Computed values

BaYPd2Ga2 [P-3m1, #164] by DFT-r2SCAN => reflectance (450 nm) 43 %, reflectance (550 nm) 59 %, reflectance (633 nm) 66 %, reflectance (650 nm) 68 %